Computed values

Within transition-state theory on r²SCAN+rVV10, the reaction HfCl4 → HfCl3* + Cl* at a full inhibitor layer of 1-octanethiol (bound by OctSH → C8H17S* + ½ H2; 6.1 per nm²) on pristine W(110) (1.48 nm² surface unit cell, gas-phase pressure of 10 Pa) (remark: not checked against measurements; a higher saddle may lie on the way; an unconfirmed saddle; with estimated vibrations) is found to have an activation energy for reaction out of the adsorbed state from the Arrhenius equation at 250 °C of 2.90 eV, a log10 of the frequency factor for reaction of the adsorbed molecule in s⁻¹ at 250 °C of 11.3, a common logarithm of the forward reaction rate coefficient (per second, from the adsorbed state) at 250 °C of -16.6, a lg(k_rev/s⁻¹), T = 250 °C of 10.3 and a log10 of the one-way (forward) rate per site in s⁻¹ at 250 °C, with no reverse reaction of -27.3.

Within transition-state theory on r²SCAN+rVV10, the reaction HfCp(NMe2)3 → C11H22HfN3* + H* (by C-H scission; HfCp(NMe2)3 = (cyclopentadienyl)tris(dimethylamido)hafnium) at a full inhibitor layer of octylphosphonic acid (bound by OctPO3H2 → PC8H18O3* + ½ H2; 5.7 per nm²) on pristine Ru(0001) (1.57 nm² surface unit cell, gas-phase pressure of 10 Pa) (remark: not checked against measurements; a structure isn't fully relaxed; a surface atom is drawn up, over an unknown barrier; from a constrained structure, not a true saddle; with estimated vibrations) is found to have an activation energy for reaction out of the adsorbed state from the Arrhenius equation at 250 °C of 8.82 eV, a log10 of the frequency factor for reaction of the adsorbed molecule in s⁻¹ at 250 °C of 8.4, a common logarithm of the forward reaction rate coefficient (per second, from the adsorbed state) at 250 °C of -76.6 and a base-10 logarithm of the reactive sticking coefficient, 250 °C of -92.0.

The reaction O-H* + MoO2(acac)2 → O-MoO2(acac)* + Hacac (MoO2(acac)2 = bis(acetylacetonato)dioxomolybdenum) on TiN(111) with θ(O) = 1 at the next N sites and θ(H) = 1/3 on top of the O (1.62 nm² surface unit cell, gas-phase pressure of 10 Pa) was studied in transition-state theory on optB88-vdW//r²SCAN+rVV10 (remark: r2SCAN+rVV10 missed its lab check on sticking probabilities; a structure isn't fully relaxed; includes a rearrangement of the surface; other bonds change too; the path was followed in a higher electronic state), where its activation energy for reaction out of the adsorbed state from the Arrhenius equation at 250 °C equals 1.56 eV and its common logarithm of the forward reaction rate coefficient (per second, from the adsorbed state) at 250 °C equals -2.0.

The reaction N-H* + Hf(MeCp)2Me(OMe) → N-Hf(MeCp)2Me* + MeOH (Hf(MeCp)2Me(OMe) = methoxo(methyl)bis(methylcyclopentadienyl)hafnium) on SiO₂(101) (α-cristobalite, NH₂ coverage 4.9 nm⁻²) (1.63 nm² surface unit cell, gas-phase pressure of 10 Pa) was studied in transition-state theory on rev-vdW-DF2//r²SCAN+rVV10 (remark: this method missed its lab check on sticking probabilities; the slab has a lower form; the surface is metastable, as it has a lower form), where its activation energy for reaction out of the adsorbed state from the Arrhenius equation at 250 °C equals 1.18 eV, its common logarithm of the forward reaction rate coefficient (per second, from the adsorbed state) at 250 °C equals -1.4, its lg(k_rev/s⁻¹), T = 250 °C equals 13.0 and its base-10 logarithm of the reactive sticking coefficient, 250 °C equals -13.2.

The reaction C6H6N* + H2O → aniline + OH* at a full inhibitor layer of aniline (bound by aniline + OH* → C6H6N* + H2O; 4.2 per nm²) on amorphous HfO₂ film surface with an areal OH density of 6.7/nm² (1.19 nm² surface unit cell, gas-phase pressure of 10 Pa) was studied in transition-state theory on optB88-vdW//r²SCAN+rVV10 (remark: r2SCAN+rVV10 missed its lab check on layers' densities and losses; a higher saddle may lie on the way; one patch of a glass that a learned potential made), where its activation energy for reaction out of the adsorbed state from the Arrhenius equation at 250 °C equals 0.62 eV, its common logarithm of the forward reaction rate coefficient (per second, from the adsorbed state) at 250 °C equals 6.4, its lg(k_rev/s⁻¹), T = 250 °C equals 8.5 and its base-10 logarithm of the reactive sticking coefficient, 250 °C equals -1.7.

The reaction O-H* + MoO2(acac)2 → O-MoO2(acac)* + Hacac (MoO2(acac)2 = bis(acetylacetonato)dioxomolybdenum) at a full inhibitor layer of acetylacetone (enol) (bound by Hacac + OH* → C5H7O2* + H2O; 3.6 per nm²) on amorphous Al₂O₃ film surface with an areal OH density of 7.2/nm² (1.11 nm² surface unit cell, gas-phase pressure of 10 Pa) was studied in transition-state theory on optB88-vdW//r²SCAN+rVV10 (remark: not checked against measurements; crowded by its periodic images; one patch of a glass that a learned potential made; the slab has a lower form; with estimated vibrations), where its activation energy for reaction out of the adsorbed state from the Arrhenius equation at 250 °C equals 2.36 eV and its common logarithm of the forward reaction rate coefficient (per second, from the adsorbed state) at 250 °C equals -12.6.

The reaction N-H* + HfCl4 → N-HfCl3* + HCl at a full inhibitor layer of pinacolborane (bound by HBpin + H* → BC6H12O2* + H2; 1.7 per nm²), less one molecule per cell, on amorphous Si3N4 with 4.3 NH2 and 4.3 NH per nm² (1.16 nm² cell, gas at 10 Pa) was studied in transition-state theory on optB88-vdW//r²SCAN+rVV10 (remark: not checked against measurements; its edge-sharing tetrahedra may be unusually reactive; one patch of a glass that a learned potential made; the slab has a lower form; with estimated vibrations), where its activation energy for reaction out of the adsorbed state from the Arrhenius equation at 250 °C equals 0.83 eV, its common logarithm of the forward reaction rate coefficient (per second, from the adsorbed state) at 250 °C equals 5.1, its lg(k_rev/s⁻¹), T = 250 °C equals 10.9, its −k_B d ln k_des/d(1/T) of the gaseous product at 250 °C equals 0.55 eV, its log10(k_des/s⁻¹) of the gaseous product at 250 °C equals 10.5 and its base-10 logarithm of the reactive sticking coefficient, 250 °C equals 0.0.

Within transition-state theory on HSE06-D3(BJ)//r²SCAN+rVV10, the reaction Mo(NtBu)2(NMe2)* + H2 → MoH(NtBu)2* + HNMe2 on amorphous MoO3 with 4.1 OH per nm² (a model of molybdenum's native oxide), carrying the product of O-H* + Mo(NtBu)2(NMe2)2 → O-Mo(NtBu)2(NMe2)* + HNMe2 (1.46 nm² surface unit cell, gas-phase pressure of 10 Pa) (remark: not checked against measurements; from a constrained structure, not a true saddle; one patch of a glass that a learned potential made; with estimated vibrations) is found to have an activation energy for reaction out of the adsorbed state from the Arrhenius equation at 250 °C of 0.99 eV, a common logarithm of the forward reaction rate coefficient (per second, from the adsorbed state) at 250 °C of 2.4 and a base-10 logarithm of the reactive sticking coefficient, 250 °C of -10.3.

Within transition-state theory on HSE06-D3(BJ)//r²SCAN+rVV10, the reaction Ge-H* + RuO4 → Ge-(RuO4·H)* on Ge(100) (2×1) reconstructed surface with every dimer atom capped by one H (1.28 nm² surface unit cell, gas-phase pressure of 10 Pa) (remark: r2SCAN+rVV10 missed its lab check on sticking probabilities; a lower path may exist; an electron probably moves on adsorption; its electronic state is in doubt; the path was followed in a higher electronic state) is found to have an activation energy for reaction out of the adsorbed state from the Arrhenius equation at 250 °C of 0.07 eV and a common logarithm of the forward reaction rate coefficient (per second, from the adsorbed state) at 250 °C of 11.9.

Within transition-state theory on r²SCAN+rVV10, the reaction [C8H17O3P]H* + MoCl5 → [C8H17O3P]MoCl4* + HCl at a full inhibitor layer of octylphosphonic acid (bound by OctPO3H2 → PC8H18O3* + ½ H2; 5.9 per nm²) on pristine Mo(110) (1.54 nm² surface unit cell, gas-phase pressure of 10 Pa) (remark: not checked against measurements; from a constrained structure, not a true saddle; the adsorbed precursor is ionized, so this holds only at about one per cell; with estimated vibrations) is found to have an activation energy for reaction out of the adsorbed state from the Arrhenius equation at 400 °C of 7.76 eV, a log10 of the frequency factor for reaction of the adsorbed molecule in s⁻¹ at 400 °C of 12.0 and a common logarithm of the forward reaction rate coefficient (per second, from the adsorbed state) at 400 °C of -46.1.

The reaction Ge-H* + HfCp(NMe2)3 → Ge-Hf(C5H5)(NMe2)2* + HNMe2 (HfCp(NMe2)3 = (cyclopentadienyl)tris(dimethylamido)hafnium) on Si0.5Ge0.5(100)-(2×1), with one H on each dimer atom (1.22 nm² cell, gas at 10 Pa) was studied in transition-state theory on optB88-vdW//r²SCAN+rVV10 (remark: r2SCAN+rVV10 missed its lab check on sticking probabilities; one random arrangement of the alloy), where its activation energy for reaction out of the adsorbed state from the Arrhenius equation at 250 °C equals 0.28 eV, its common logarithm of the forward reaction rate coefficient (per second, from the adsorbed state) at 250 °C equals 9.9, its lg(k_rev/s⁻¹), T = 250 °C equals 11.3 and its base-10 logarithm of the reactive sticking coefficient, 250 °C equals -1.7.

The reaction Hf(NMe2)4 → C8H23HfN4* + H* (by C-H scission; Hf(NMe2)4 = tetrakis(dimethylamido)hafnium) at a full inhibitor layer of butanethiol (bound by BuSH → C4H9S* + H*; 3.6 per nm²), less one molecule per cell, on clean CoSi₂(111) terminated by a Si-Co-Si trilayer (1.10 nm² surface unit cell, gas-phase pressure of 10 Pa) was studied in transition-state theory on r²SCAN+rVV10 (remark: not checked against measurements; with estimated vibrations), where its activation energy for reaction out of the adsorbed state from the Arrhenius equation at 250 °C equals 1.10 eV, its log10 of the frequency factor for reaction of the adsorbed molecule in s⁻¹ at 250 °C equals 6.5, its common logarithm of the forward reaction rate coefficient (per second, from the adsorbed state) at 250 °C equals -4.1 and its base-10 logarithm of the reactive sticking coefficient, 250 °C equals -14.0.

Within transition-state theory on optB88-vdW//r²SCAN+rVV10, the reaction Ru(C6H6)(chd) → C12H13Ru* + H* (by C-H scission; Ru(C6H6)(chd) = (benzene)(1,3-cyclohexadiene)ruthenium) at a full inhibitor layer of aniline (bound by aniline → C6H6N* + ½ H2; 5.4 per nm²) on pristine Cu(111) (1.48 nm² surface unit cell, gas-phase pressure of 10 Pa) (remark: not checked against measurements; a surface atom is drawn up, over an unknown barrier; from a constrained structure, not a true saddle; with estimated vibrations) is found to have an activation energy for reaction out of the adsorbed state from the Arrhenius equation at 250 °C of 2.95 eV, a common logarithm of the forward reaction rate coefficient (per second, from the adsorbed state) at 250 °C of -14.9 and a base-10 logarithm of the reactive sticking coefficient, 250 °C of -28.0.

The reaction Ru(dmpd)* + H2 → RuH* + Hdmpd on AlN(0001), with NH2 on three in four of the top Al atoms and NH3 on the rest, carrying the product of N-H* + Ru(dmpd)2 → N-Ru(dmpd)* + Hdmpd (1.00 nm² surface unit cell, gas-phase pressure of 10 Pa) was studied in transition-state theory on optB88-vdW//r²SCAN+rVV10 (remark: not checked against measurements; the polar slab has an unscreened field; the precursor's own reaction is doubtful; the reference surface relaxed to a lower form; the saddle may be that of another motion), where its activation energy for reaction out of the adsorbed state from the Arrhenius equation at 250 °C equals 1.37 eV, its common logarithm of the forward reaction rate coefficient (per second, from the adsorbed state) at 250 °C equals -0.7, its lg(k_rev/s⁻¹), T = 250 °C equals 8.4 and its log10 of the one-way (forward) rate per site in s⁻¹ at 250 °C, with no reverse reaction equals -7.1.

Within transition-state theory on optB88-vdW//r²SCAN+rVV10, the reaction MoCl5 → MoCl4* + Cl* at a full inhibitor layer of aniline (bound by aniline + OH* → C6H6N* + H2O; 4.9 per nm²), less one molecule per cell, on hydroxylated wurtzite ZnO(0001), with 5.6 bridging OH per nm² (1.44 nm² cell, gas at 10 Pa) (remark: not checked against measurements; from a constrained structure, not a true saddle; the adsorbed precursor is ionized, so this holds only at about one per cell; the inhibitors move aside, over an unknown barrier; the polar slab has an unscreened field; the top may be a constrained point on the way into the layer; the top of the way in, as none of the reaction's own was located; with estimated vibrations) is found to have an activation energy for reaction out of the adsorbed state from the Arrhenius equation at 400 °C of 0.64 eV, a common logarithm of the forward reaction rate coefficient (per second, from the adsorbed state) at 400 °C of 7.4 and a log10 of the one-way (forward) rate per site in s⁻¹ at 400 °C, with no reverse reaction of 2.1.

The reaction Hf(NMe2)4 → C8H23HfN4* + H* (by C-H scission; Hf(NMe2)4 = tetrakis(dimethylamido)hafnium) on pristine Rh(111) (0.99 nm² surface unit cell, gas-phase pressure of 10 Pa) was studied in transition-state theory on rev-vdW-DF2//r²SCAN+rVV10 (remark: this method missed its lab check on sticking probabilities; crowded by its periodic images; its electronic state is in doubt; r2SCAN+rVV10's magnetism here may be an artefact), where its activation energy for reaction out of the adsorbed state from the Arrhenius equation at 250 °C equals 0.32 eV, its common logarithm of the forward reaction rate coefficient (per second, from the adsorbed state) at 250 °C equals 9.9, its lg(k_rev/s⁻¹), T = 250 °C equals 6.0 and its base-10 logarithm of the reactive sticking coefficient, 250 °C equals 0.0.

Within transition-state theory on ωB97M-V//r²SCAN+rVV10, the reaction Ru(C6H6)(chd·H)* + H2 → Ru(chd·H)(H2)* + C6H6 (with the co-reactant's H-H bond parted) on Si(100)-(2×1), with one H on each dimer atom, carrying the product of Si-H* + Ru(C6H6)(chd) → Si-Ru(C6H6)(chd·H)* (1.18 nm² surface unit cell, gas-phase pressure of 10 Pa) (remark: not checked against measurements; a higher saddle may lie on the way; a lower path may exist; with estimated vibrations) is found to have an activation energy for reaction out of the adsorbed state from the Arrhenius equation at 250 °C of 1.17 eV, a common logarithm of the forward reaction rate coefficient (per second, from the adsorbed state) at 250 °C of 0.1 and a base-10 logarithm of the reactive sticking coefficient, 250 °C of -12.0.

The reaction MoCl5 → MoCl4* + Cl* on bare β-Mo2N(001) (1.44 nm² surface unit cell, gas-phase pressure of 10 Pa) was studied in transition-state theory on optB88-vdW//r²SCAN+rVV10 (remark: r2SCAN+rVV10 missed its lab check on sticking probabilities; its electronic state is in doubt; r2SCAN+rVV10's magnetism here may be an artefact; the slab has a lower form), where its activation energy for reaction out of the adsorbed state from the Arrhenius equation at 250 °C equals 0.29 eV, its common logarithm of the forward reaction rate coefficient (per second, from the adsorbed state) at 250 °C equals 10.1, its lg(k_rev/s⁻¹), T = 250 °C equals 5.5 and its base-10 logarithm of the reactive sticking coefficient, 250 °C equals 0.0.

Within transition-state theory on r²SCAN+rVV10, the reaction [C4H9S]* + MoCl5 → Cl* + [C4H9S]MoCl4 at a full inhibitor layer of butanethiol (bound by BuSH → C4H9S* + ½ H2; 5.4 per nm²) on pristine Pt(111) (1.67 nm² surface unit cell, gas-phase pressure of 10 Pa) (remark: not checked against measurements; a lower path may exist; each molecule is taken to wait as the bound ion; from a constrained structure, not a true saddle; the adsorbed precursor is ionized, so this holds only at about one per cell; the top may be a constrained point on the way into the layer; with estimated vibrations) is found to have an activation energy for reaction out of the adsorbed state from the Arrhenius equation at 400 °C of 1.94 eV, a log10 of the frequency factor for reaction of the adsorbed molecule in s⁻¹ at 400 °C of 11.9 and a common logarithm of the forward reaction rate coefficient (per second, from the adsorbed state) at 400 °C of -2.6.

The reaction [C4H9S]* + Ru(tmm)(CO)3 → [C4H9S]Ru(tmm)(CO)2* + CO (Ru(tmm)(CO)3 = tricarbonyl(trimethylenemethane)ruthenium) at a full inhibitor layer of butanethiol (bound by BuSH → C4H9S* + H*; 4.4 per nm²) on clean (010) surface of orthorhombic NiSi (Pnma, b < a and b < c) (1.13 nm² surface unit cell, gas-phase pressure of 10 Pa) was studied in transition-state theory on rev-vdW-DF2//r²SCAN+rVV10 (remark: not checked against measurements; a higher saddle may lie on the way; from a constrained structure, not a true saddle; the slab has a lower form; with estimated vibrations), where its activation energy for reaction out of the adsorbed state from the Arrhenius equation at 250 °C equals 2.84 eV, its common logarithm of the forward reaction rate coefficient (per second, from the adsorbed state) at 250 °C equals -16.5, its lg(k_rev/s⁻¹), T = 250 °C equals 3.8 and its base-10 logarithm of the reactive sticking coefficient, 250 °C equals -30.4.

The reaction RuCp2 → C10H9Ru* + H* (by C-H scission; RuCp2 = bis(cyclopentadienyl)ruthenium) on bare W-terminated (0001) surface of WC (0.88 nm² surface unit cell, gas-phase pressure of 10 Pa) was studied in transition-state theory on rev-vdW-DF2//r²SCAN+rVV10 (remark: this method missed its lab check on sticking probabilities; a lower, reacted state exists; the adsorbed molecule has a nearly broken bond; the saddle may be that of another motion), where its activation energy for reaction out of the adsorbed state from the Arrhenius equation at 250 °C equals 0.40 eV and its common logarithm of the forward reaction rate coefficient (per second, from the adsorbed state) at 250 °C equals 9.1.

Within transition-state theory on optB88-vdW//r²SCAN+rVV10, the reaction hexyne → C6H10* (in which the surface's O-H bond parts; hexyne = 3-hexyne) on Ru(0001) surface covered by disordered RuO₂ with 3.8 OH/nm² (Ru native-oxide model) (1.57 nm² surface unit cell, gas-phase pressure of 10 Pa) (remark: r2SCAN+rVV10 missed its lab check on sticking probabilities; its electronic state is in doubt; one patch of a glass that a learned potential made; the saddle covers only part of the step) is found to have an activation energy for reaction out of the adsorbed state from the Arrhenius equation at 250 °C of 0.83 eV, a common logarithm of the forward reaction rate coefficient (per second, from the adsorbed state) at 250 °C of 5.8, a lg(k_rev/s⁻¹), T = 250 °C of -11.5 and a base-10 logarithm of the reactive sticking coefficient, 250 °C of -2.1.